Computed values

At the DFT (r2SCAN) level, RuNi2Pt3 (Amm2) (remark: doubtful: a missing or small moment may come from starting with too little spin, or none) shows a ΔE_mix vs. Amm2 RuNi5 and Amm2 RuPt5 of -107.3 meV per atom.